Formula & Case & Theory & Remark & E$_{B}$(Ge 2p) − E$_{B}$(Ge 2p, perfect crystal) [eV] \\
\hline
Ge & H–In defect pair (H$_{i}$–In$_{Ge}$), at the measured lattice, charge 0, atom: Ge with 1 H at 1.57 Å and 3 Ge at 2.43 Å, 1.6 Å from the defect & PBEsol ΔSCF on r2SCAN geometries & such values missed their lab check; one k-point can split like atoms by about 0.3 eV & 0.21 \\